Relaxed structures from a DFT study of these cases:
- an O vacancy with added H near the interface of amorphous HfO2 on amorphous Al2O3
- an O vacancy near the interface of amorphous HfO2 on amorphous Al2O3

They can include metastable forms and reference structures, such as a clean host or a free molecule. Learned potentials proposed many of the starting structures, and made any amorphous part.

A periodic cell (Al52HHf40O157, charge +3), relaxed in r2SCAN:
250
Lattice="11 0 0 0 11 0 0 0 23.3476" pbc="T T T"
Al 3.305 7.146 0.036
O 0.731 4.486 0.148
Hf 0.042 6.521 0.253
Hf 1.188 9.463 0.312
Hf 4.67 2.238 0.435
O 9.648 3.064 0.508
O 2.428 0.124 0.587
O 3.752 5.432 0.55
O 7.079 7.232 0.646
Hf 8.149 1.823 0.798
Hf 4.476 9.979 1.043
O 10.023 8.191 1.15
Hf 8.041 8.913 1.061
O 1.757 7.597 1.208
O 4.389 7.816 1.376
O 8.575 10.963 1.493
O 7.465 4.958 1.587
O 0.943 1.875 1.684
Hf 5.364 5.773 1.816
O 6.301 9.8 1.802
O 4.401 1.083 2.037
O 5.049 3.709 1.965
O 10.169 5.585 2.024
Hf 0.019 3.701 2.103
O 0.862 9.874 2.335
O 7.069 1.753 2.657
Hf 2.312 0.673 2.762
O 3.445 9.87 2.845
O 1.672 4.33 2.914
Hf 2.865 7.926 3.095
Hf 10.63 8.392 3.12
O 8.431 9.011 3.159
Hf 8.452 5.245 3.308
O 3.895 6.232 3.334
Hf 7.39 10.865 3.33
O 9.526 3.447 3.54
O 6.579 6.418 3.521
Hf 5.271 2.571 3.649
O 1.118 7.215 3.67
O 3.428 1.832 4.129
O 9.409 6.965 4.162
O 7.074 3.962 4.368
O 8.93 0.516 4.523
O 1.245 0.797 4.474
Hf 2.599 4.971 4.454
O 4.519 4.183 4.588
Hf 7.458 7.907 4.71
O 6.306 9.702 4.67
Hf 8.369 2.486 5.05
O 10.748 9.157 4.985
O 6.425 1.554 5.212
O 3.171 8.154 5.262
Hf 10.73 0.093 5.5
O 1.803 3.462 5.545
Hf 5.797 5.501 5.556
O 7.803 6.032 5.74
O 1.377 6.013 5.868
O 5.748 7.525 5.886
Hf 4.69 9.295 5.963
O 4.142 0.223 6.065
Hf 2.585 1.607 6.077
Hf 10.474 7.214 6.055
O 10.258 2.046 6.181
O 10.106 5.126 6.17
O 8.559 8.623 6.203
O 3.925 5.538 6.678
O 1.418 0.009 6.886
O 4.273 2.769 6.884
O 8.138 3.187 6.916
Hf 0.69 4.22 7.043
Hf 2.651 7.079 7.106
Hf 5.623 1.243 7.188
O 0.889 8.214 7.271
O 9.916 10.617 7.45
O 6.345 5.038 7.519
Hf 8.455 5.123 7.503
O 7.705 0.839 7.612
Hf 7.963 9.857 7.587
O 5.883 10.057 7.632
O 1.582 2.476 7.846
O 3.673 8.715 7.832
O 9.577 6.987 7.868
Hf 9.438 1.835 8.075
Hf 4.717 4.172 8.311
O 10.101 3.853 8.43
O 1.531 5.635 8.369
Hf 0.674 9.925 8.379
O 3.868 0.795 8.654
O 5.889 2.513 8.838
H 6.241 7.891 9.145
O 0.006 0.818 9.397
O 3.994 6.047 9.371
O 8.425 9.232 9.383
Hf 4.227 9.947 9.37
Hf 2.147 1.664 9.628
O 3.211 3.549 9.589
O 8.398 5.545 9.566
O 2.132 10.408 9.796
Hf 9.505 7.329 9.882
O 5.834 8.344 9.893
O 8.885 2.211 10.014
O 0.264 8.506 9.99
Hf 2.172 5.133 10.171
O 0.864 3.673 10.499
Hf 9.561 4.087 10.54
O 5.8 10.89 10.456
Hf 5.517 2.009 10.78
O 5.494 4.062 10.903
O 10.607 5.989 10.992
Hf 4.599 6.971 11.005
O 3.526 8.69 10.981
Hf 7.34 9.72 11.118
O 3.656 1.565 11.217
Hf 10.182 0.963 11.317
O 8.451 7.928 11.504
O 1.254 1.444 11.645
Hf 1.466 9.075 11.581
O 8.249 0.336 11.771
O 3.015 6.05 11.874
O 6.246 6.482 12.044
O 10.194 2.806 12.136
O 8.246 4.421 12.052
Al 6.525 4.699 12.122
O 10.89 10.171 12.132
Al 0.91 3.216 12.248
O 6.426 2.096 12.632
Al 2.738 1.258 12.742
Al 10.757 6.27 12.769
O 1.064 7.515 12.853
Al 7.557 7.349 12.984
O 6.834 9.112 12.968
O 0.722 4.819 13.09
O 2.1 10.446 13.19
Al 8.074 1.388 13.349
O 2.275 2.939 13.373
O 9.093 6.322 13.536
O 4.216 0.636 13.614
Al 2.687 6.618 13.623
O 9.796 0.806 13.663
O 6.584 4.598 13.894
O 3.545 8.207 13.877
Al 0.27 10.738 13.924
Al 8.37 4.57 14.023
Al 5.58 1.574 14.15
O 8.594 2.835 14.314
O 4.349 5.875 14.349
Al 3.575 10.025 14.272
O 6.973 0.496 14.491
Al 1.522 4.113 14.708
O 6.758 7.317 14.71
Al 6.805 9.73 14.659
O 0.849 1.233 14.878
Al 10.189 2.158 14.934
Al 4.889 7.537 14.964
Al 5.333 4.622 15.115
O 1.947 5.867 15.089
O 5.142 9.488 15.246
O 10.793 9.654 15.214
O 10.807 3.853 15.314
O 5.165 2.815 15.352
O 8.195 9.196 15.607
O 8.406 5.229 15.799
O 3.025 10.803 15.767
Al 8.181 7.322 15.911
O 2.375 3.206 16.006
Al 2.167 1.351 16.059
O 9.959 7.099 16.202
O 9.616 1.217 16.318
Al 9.283 10.419 16.378
Al 10.222 5.21 16.451
Al 0.04 8.467 16.512
O 4.294 7.32 16.621
Al 2.258 6.272 16.838
O 5.807 4.897 16.857
Al 4.299 10.318 17.017
Al 5.471 2.409 17.133
O 1.61 7.937 17.16
O 5.267 0.735 17.277
O 7.214 2.856 17.325
Al 7.601 4.663 17.319
O 0.705 5.516 17.362
O 7.325 7.166 17.481
Al 8.47 1.659 17.56
O 10.322 9.697 17.638
O 7.978 10.976 17.607
O 2.469 1.548 17.759
Al 2.521 3.393 17.803
Al 5.576 7.614 17.795
O 9.56 4.382 17.934
O 3.174 5.184 17.916
O 5.497 9.337 18
O 2.933 10.073 18.213
O 4.393 3.165 18.414
Al 4.888 4.976 18.461
Al 2.09 8.661 18.709
Al 6.845 10.24 18.7
O 1.146 3.545 18.957
Al 0.131 5.044 19.038
O 9.081 2.056 19.132
O 7.576 5.117 19.061
O 5.298 6.586 19.174
Al 10.671 10.378 19.241
Al 2.662 0.506 19.269
Al 7.98 6.962 19.271
O 9.702 6.868 19.516
O 7.628 8.849 19.5
O 0.833 0.633 19.56
Al 8.785 3.839 19.588
O 0.648 8.986 19.691
O 1.091 6.244 19.99
O 3.035 7.91 19.961
O 6.675 0.426 20.094
Al 0.979 2.305 20.204
O 2.733 1.992 20.299
O 5.339 4.43 20.286
Al 3.963 3.204 20.404
O 9.423 10.783 20.391
Al 8.236 1.278 20.536
O 10.24 4.22 20.544
Al 10.979 7.549 20.467
O 3.751 10.636 20.559
Al 2.666 6.299 20.798
O 7.826 3.047 20.896
Al 5.7 6.09 20.992
O 7.252 6.967 21.02
O 2.969 4.522 21.148
Al 7.237 8.712 21.207
Al 3.966 8.88 21.153
Al 5.265 0.286 21.268
O 5.044 2.233 21.456
O 5.654 9.366 21.531
Al 6.361 3.488 21.663
O 4.306 6.962 21.738
O 0.46 2.4 21.918
Al 9.542 10.625 22.131
O 0.082 8.083 22.19
O 8.459 0.995 22.322
Al 10.359 3.857 22.333
O 6.354 5.095 22.444
O 8.388 9.295 22.435
O 1.928 6.335 22.463
O 9.434 5.54 22.732
O 3.111 8.957 22.804
Al 2.494 4.541 22.917
O 0.089 10.948 22.884
O 5.143 0.348 23.06
Al 1.327 1.516 23.284
O 6.596 2.711 23.325
O 2.802 2.771 23.261
Al 7.761 5.726 23.317

A periodic cell (Al52HHf40O157, charge +3), relaxed in r2SCAN:
250
Lattice="11 0 0 0 11 0 0 0 23.3476" pbc="T T T"
Al 3.301 7.153 0.059
O 0.741 4.498 0.158
Hf 0.051 6.533 0.261
Hf 1.184 9.473 0.331
Hf 4.673 2.244 0.426
O 9.658 3.078 0.518
O 2.425 0.133 0.583
O 3.746 5.438 0.561
O 7.097 7.245 0.641
Hf 8.158 1.837 0.809
Hf 4.486 9.975 1.046
Hf 8.059 8.926 1.071
O 1.74 7.604 1.245
O 10.036 8.205 1.161
O 4.398 7.802 1.395
O 8.575 10.967 1.483
O 7.483 4.966 1.591
O 0.954 1.893 1.685
Hf 5.385 5.769 1.797
O 6.306 9.795 1.82
O 5.058 3.703 1.945
O 4.407 1.082 2.028
O 10.187 5.609 2.034
Hf 0.046 3.72 2.115
O 0.846 9.904 2.347
O 7.083 1.745 2.656
Hf 2.295 0.656 2.755
O 3.432 9.862 2.816
O 1.678 4.355 2.953
Hf 10.668 8.375 3.128
Hf 2.916 7.914 3.156
O 8.456 9.027 3.172
Hf 8.475 5.263 3.323
Hf 7.383 10.857 3.346
O 3.962 6.216 3.389
O 9.539 3.459 3.541
O 6.601 6.444 3.486
Hf 5.264 2.527 3.614
O 1.155 7.206 3.745
O 3.439 1.754 4.134
O 9.454 6.98 4.172
O 7.063 3.947 4.318
O 8.944 0.527 4.511
O 1.226 0.786 4.468
Hf 2.618 4.974 4.513
O 4.507 4.112 4.556
Hf 7.498 7.925 4.725
O 6.314 9.706 4.703
Hf 8.365 2.486 5.015
O 10.767 9.139 5.009
O 6.423 1.53 5.177
O 3.214 8.175 5.242
Hf 5.796 5.506 5.396
Hf 10.716 0.081 5.498
O 1.807 3.435 5.548
O 7.828 5.986 5.628
O 5.789 7.508 5.879
O 1.404 5.973 5.974
Hf 10.591 7.166 6.039
Hf 4.696 9.235 6.02
O 4.134 0.179 6.142
Hf 2.582 1.571 6.051
O 10.12 5.091 6.137
O 10.298 2.05 6.198
O 8.545 8.617 6.241
O 3.912 5.508 6.513
O 4.261 2.72 6.838
O 8.146 3.171 6.88
O 1.415 10.991 6.885
Hf 0.662 4.138 7.057
Hf 5.637 1.222 7.163
Hf 2.703 6.94 7.315
O 0.974 8.157 7.303
O 6.346 5.036 7.364
Hf 8.45 5.125 7.424
O 7.704 0.803 7.544
O 9.911 10.599 7.452
Hf 7.947 9.817 7.639
O 5.88 10.046 7.722
O 9.619 6.955 7.837
O 1.652 2.45 7.87
O 3.709 8.657 7.89
Hf 9.41 1.806 8.054
Hf 4.738 4.197 8.146
Hf 0.672 9.871 8.34
O 10.069 3.819 8.446
O 1.52 5.481 8.442
O 5.968 2.604 8.736
O 4.027 0.829 8.817
O 3.873 6.065 9.074
O 10.996 0.793 9.411
O 8.466 9.273 9.448
Hf 4.326 9.886 9.423
O 8.294 5.558 9.487
O 3.485 3.397 9.65
Hf 2.061 1.596 9.669
O 2.131 10.329 9.743
Hf 9.436 7.289 9.862
O 8.827 2.142 9.979
O 0.205 8.454 9.965
Hf 2.354 4.99 10.189
O 5.797 8.431 10.166
O 5.806 0.027 10.514
Hf 5.189 2.001 10.501
O 1.129 3.479 10.478
Hf 9.342 4.069 10.517
O 5.519 4.628 10.594
Hf 4.979 6.646 10.759
O 10.484 5.87 10.957
Hf 7.258 9.668 11.126
O 3.453 1.398 11.234
O 3.471 8.76 11.155
Hf 10.103 0.947 11.295
O 8.427 7.891 11.519
Hf 1.321 9.066 11.541
O 1.112 1.332 11.759
O 3.22 6.069 11.761
O 8.168 0.399 11.86
O 10.175 2.853 12.026
O 8.087 4.307 12.024
H 3.865 8.691 12.051
Al 0.9 3.16 12.221
Al 6.353 4.472 12.191
O 6.267 6.391 12.219
O 10.78 10.109 12.161
O 5.828 2.594 12.406
Al 10.769 6.193 12.703
O 1.092 7.44 12.743
Al 2.632 1.18 12.791
O 0.81 4.796 13.003
Al 7.572 7.309 13.017
O 6.864 9.109 13.015
O 2.038 10.386 13.256
Al 8.198 1.329 13.418
O 2.258 2.89 13.373
O 9.123 6.222 13.495
Al 2.777 6.596 13.525
O 4.156 0.634 13.617
O 9.865 0.825 13.684
O 3.607 8.228 13.814
Al 0.283 10.717 13.943
Al 5.435 1.764 13.979
O 6.576 4.542 13.986
Al 8.343 4.568 14.034
O 6.83 0.652 14.306
O 8.627 2.829 14.271
O 4.368 5.881 14.349
Al 3.567 10.038 14.314
Al 6.766 9.866 14.622
Al 1.55 4.125 14.671
O 6.796 7.286 14.747
O 0.866 1.22 14.924
Al 4.936 7.548 14.939
Al 10.24 2.18 14.96
O 1.972 5.892 15.021
Al 5.319 4.641 15.171
O 5.15 9.515 15.243
O 10.764 9.665 15.241
O 10.828 3.882 15.271
O 5.093 2.83 15.376
O 8.141 9.31 15.592
O 8.433 5.194 15.81
O 3.039 10.816 15.807
Al 8.155 7.426 15.948
O 2.368 3.226 16.001
Al 2.19 1.373 16.078
O 9.918 7.145 16.207
O 9.592 1.246 16.312
Al 10.214 5.23 16.435
Al 9.289 10.444 16.407
Al 0.035 8.482 16.536
O 4.295 7.345 16.588
Al 2.278 6.299 16.786
O 5.819 4.934 16.882
Al 5.464 2.398 17.136
Al 4.293 10.338 17.062
O 1.616 7.959 17.156
O 7.205 2.868 17.31
Al 7.605 4.67 17.316
O 0.713 5.552 17.319
O 5.299 0.726 17.361
O 7.316 7.218 17.499
O 7.983 0.001 17.627
Al 8.463 1.683 17.575
O 10.319 9.715 17.66
O 2.505 1.575 17.771
Al 2.54 3.422 17.793
Al 5.555 7.623 17.795
O 9.599 4.399 17.944
O 3.187 5.206 17.875
O 5.479 9.339 18.022
O 2.918 10.093 18.238
O 4.401 3.187 18.418
Al 4.891 4.99 18.471
Al 2.086 8.671 18.721
Al 6.821 10.275 18.704
O 1.169 3.574 18.943
Al 0.151 5.066 19.011
O 9.079 2.086 19.138
O 7.596 5.141 19.051
O 5.283 6.599 19.178
Al 2.659 0.531 19.29
Al 7.978 6.996 19.275
Al 10.676 10.403 19.261
O 9.7 6.903 19.518
O 7.623 8.886 19.508
O 0.829 0.673 19.552
Al 8.806 3.872 19.597
O 0.651 9.008 19.705
O 1.098 6.27 19.975
O 3.037 7.931 19.974
O 6.677 0.453 20.109
Al 0.976 2.347 20.205
O 2.729 2.017 20.313
O 5.349 4.447 20.295
Al 3.967 3.222 20.414
O 9.428 10.812 20.403
Al 8.241 1.304 20.547
O 10.274 4.23 20.544
Al 10.98 7.567 20.475
O 3.748 10.656 20.577
Al 2.666 6.321 20.808
O 7.844 3.082 20.908
Al 5.698 6.108 21.004
O 7.247 6.986 21.013
O 2.971 4.544 21.147
Al 7.237 8.732 21.213
Al 3.964 8.896 21.17
Al 5.269 0.299 21.278
O 5.049 2.25 21.463
O 5.652 9.379 21.539
Al 6.371 3.506 21.674
O 4.304 6.976 21.751
O 0.461 2.413 21.923
Al 9.54 10.645 22.143
O 0.086 8.094 22.198
O 8.461 1.017 22.328
Al 10.364 3.868 22.343
O 8.392 9.309 22.44
O 6.355 5.114 22.46
O 1.927 6.351 22.471
O 9.444 5.548 22.731
O 3.113 8.959 22.827
Al 2.497 4.55 22.92
O 0.091 10.957 22.89
O 5.151 0.352 23.065
Al 1.329 1.527 23.283
O 6.604 2.719 23.326
O 2.805 2.78 23.254
Al 7.777 5.735 23.327

A periodic cell (Al52HHf40O157, charge +3), relaxed in r2SCAN:
250
Lattice="11 0 0 0 11 0 0 0 23.3476" pbc="T T T"
Al 3.314 7.132 0.041
O 0.747 4.472 0.151
Hf 0.062 6.508 0.241
Hf 1.193 9.446 0.321
Hf 4.677 2.224 0.438
O 9.661 3.064 0.513
O 2.435 0.109 0.594
O 3.759 5.415 0.557
O 7.114 7.224 0.634
Hf 8.16 1.828 0.801
Hf 4.495 9.964 1.041
O 10.07 8.194 1.143
Hf 8.08 8.898 1.056
O 1.771 7.579 1.224
O 4.405 7.788 1.382
O 8.587 10.959 1.476
O 7.493 4.942 1.574
O 0.95 1.864 1.682
Hf 5.398 5.742 1.786
O 6.325 9.772 1.782
O 4.419 1.062 2.04
O 5.067 3.688 1.961
O 10.201 5.597 2.027
Hf 0.046 3.695 2.106
O 0.891 9.847 2.353
O 7.086 1.742 2.667
Hf 2.298 0.637 2.76
O 3.475 9.849 2.849
O 1.693 4.323 2.924
Hf 2.931 7.9 3.104
Hf 10.702 8.306 3.116
O 8.475 9.001 3.146
Hf 8.478 5.241 3.306
Hf 7.41 10.847 3.3
O 3.989 6.224 3.396
O 9.539 3.442 3.532
O 6.623 6.436 3.466
Hf 5.253 2.529 3.648
O 1.206 7.13 3.684
O 3.4 1.791 4.115
O 9.457 6.952 4.162
O 7.069 3.959 4.328
O 8.912 0.502 4.525
O 1.203 0.788 4.458
Hf 2.577 4.999 4.484
O 4.487 4.13 4.561
O 6.323 9.713 4.646
Hf 7.496 7.923 4.695
Hf 8.365 2.476 5.03
O 10.784 9.11 4.97
O 6.416 1.562 5.241
O 3.174 8.159 5.278
Hf 5.783 5.53 5.376
Hf 10.704 0.055 5.494
O 1.778 3.482 5.565
O 7.818 6.021 5.657
O 5.767 7.537 5.823
O 1.339 6.023 5.938
Hf 4.709 9.302 5.945
Hf 2.538 1.587 6.047
O 4.112 0.215 6.068
Hf 10.486 7.188 6.069
O 10.234 2.007 6.184
O 10.097 5.086 6.175
O 8.568 8.611 6.212
O 3.886 5.569 6.524
O 4.222 2.738 6.797
O 1.37 0.001 6.878
O 8.131 3.148 6.908
Hf 0.688 4.215 7.107
Hf 2.646 7.099 7.136
Hf 5.584 1.256 7.207
O 6.314 5.006 7.322
O 0.891 8.207 7.301
Hf 8.416 5.105 7.442
O 9.863 10.611 7.443
Hf 7.929 9.808 7.619
O 5.864 10.042 7.606
O 7.638 0.804 7.784
O 3.672 8.736 7.846
O 1.616 2.479 7.863
O 9.585 6.942 7.866
Hf 9.411 1.818 8.085
Hf 4.658 4.233 8.063
O 1.676 5.544 8.422
Hf 0.625 9.931 8.392
O 10.086 3.838 8.467
O 3.927 0.817 8.668
O 5.896 2.683 8.784
O 4.106 6.055 9.274
O 10.956 0.833 9.396
O 8.433 9.199 9.402
Hf 4.22 9.933 9.361
O 8.268 5.555 9.5
H 6.724 0.584 9.561
O 3.493 3.417 9.6
Hf 2.119 1.646 9.656
O 2.094 10.446 9.733
Hf 9.464 7.298 9.873
O 8.793 2.192 10.007
O 0.211 8.479 9.978
O 6.072 0.246 10.209
Hf 2.436 5.035 10.205
O 5.756 8.688 10.218
O 1.174 3.56 10.481
Hf 9.344 4.094 10.536
Hf 5.27 2.328 10.701
Hf 4.704 7.074 10.899
O 3.361 8.646 10.88
O 10.472 5.894 10.99
O 5.278 4.265 11.141
O 3.602 1.394 11.231
Hf 7.345 9.643 11.156
Hf 10.127 0.974 11.325
O 8.482 7.935 11.551
Hf 1.405 9.029 11.576
O 1.187 1.39 11.7
O 8.218 0.334 11.795
O 3.104 6.11 11.837
O 10.204 2.897 12.02
O 8.099 4.422 12.052
O 6.238 6.578 12.121
O 10.832 10.158 12.117
Al 0.933 3.204 12.211
Al 6.418 4.802 12.279
O 6.299 2.132 12.573
Al 10.747 6.211 12.74
Al 2.679 1.193 12.768
O 1.036 7.471 12.82
Al 7.581 7.377 13.048
O 6.89 9.139 13.041
O 0.781 4.808 13.051
O 2.054 10.394 13.21
Al 7.999 1.419 13.298
O 2.284 2.908 13.363
O 9.098 6.274 13.542
O 4.164 0.608 13.648
O 9.792 0.868 13.611
Al 2.716 6.599 13.589
O 3.546 8.198 13.886
Al 0.233 10.74 13.894
O 6.578 4.618 14.009
Al 5.513 1.605 14.106
Al 8.356 4.583 14.072
O 8.58 2.848 14.265
Al 3.541 10 14.296
O 4.35 5.862 14.362
O 6.925 0.553 14.48
Al 1.523 4.104 14.685
Al 6.79 9.793 14.7
O 6.771 7.304 14.753
O 0.833 1.222 14.874
Al 10.17 2.168 14.907
Al 4.896 7.531 14.968
O 1.951 5.862 15.067
Al 5.293 4.614 15.18
O 10.749 9.669 15.201
O 10.791 3.868 15.28
O 5.132 9.488 15.269
O 5.125 2.803 15.379
O 8.165 9.224 15.649
O 8.416 5.222 15.837
O 3.001 10.78 15.794
O 2.349 3.195 16.001
Al 8.168 7.354 15.957
Al 2.147 1.337 16.059
O 9.946 7.117 16.214
O 9.589 1.234 16.295
Al 9.285 10.433 16.387
Al 10.22 5.214 16.454
Al 0.039 8.482 16.499
O 4.287 7.31 16.624
Al 2.264 6.273 16.816
O 5.803 4.902 16.894
Al 4.293 10.303 17.029
Al 5.467 2.381 17.148
O 1.607 7.939 17.149
O 5.278 0.707 17.329
O 7.205 2.856 17.332
Al 7.594 4.663 17.34
O 0.71 5.517 17.351
O 7.315 7.163 17.513
Al 8.47 1.668 17.564
O 10.339 9.716 17.633
O 7.988 10.986 17.628
O 2.476 1.541 17.757
Al 2.521 3.385 17.793
Al 5.561 7.599 17.809
O 3.174 5.172 17.897
O 9.581 4.38 17.95
O 5.491 9.319 18.015
O 2.933 10.063 18.229
O 4.389 3.155 18.425
Al 4.876 4.964 18.477
Al 2.086 8.649 18.709
Al 6.834 10.245 18.7
O 1.158 3.538 18.954
Al 0.143 5.034 19.029
O 9.085 2.06 19.136
O 7.589 5.116 19.079
O 5.28 6.573 19.19
Al 10.675 10.378 19.244
Al 2.664 0.5 19.273
Al 7.983 6.966 19.286
O 9.702 6.872 19.528
O 7.627 8.855 19.508
O 0.836 0.633 19.56
Al 8.8 3.84 19.599
O 0.647 8.981 19.69
O 1.097 6.237 19.986
O 3.032 7.906 19.969
O 6.679 0.424 20.106
Al 0.981 2.303 20.206
O 2.734 1.981 20.307
O 5.347 4.418 20.296
Al 3.966 3.191 20.406
O 9.431 10.787 20.395
Al 8.242 1.277 20.539
O 10.262 4.207 20.549
Al 10.986 7.544 20.466
O 3.754 10.63 20.569
Al 2.67 6.293 20.799
O 7.838 3.049 20.906
Al 5.702 6.083 20.998
O 7.252 6.965 21.028
O 2.975 4.514 21.146
Al 7.241 8.713 21.213
Al 3.968 8.875 21.158
Al 5.269 0.279 21.273
O 5.048 2.224 21.461
O 5.655 9.358 21.544
Al 6.365 3.481 21.666
O 4.309 6.953 21.745
O 0.468 2.386 21.922
Al 9.553 10.629 22.133
O 0.105 8.072 22.188
O 8.472 0.999 22.325
Al 10.373 3.842 22.336
O 8.408 9.29 22.431
O 6.354 5.089 22.458
O 1.938 6.321 22.466
O 9.454 5.531 22.725
O 3.12 8.944 22.817
Al 2.505 4.525 22.916
O 0.102 10.936 22.89
O 5.151 0.338 23.063
Al 1.336 1.5 23.283
O 6.602 2.7 23.325
O 2.81 2.756 23.261
Al 7.783 5.717 23.305
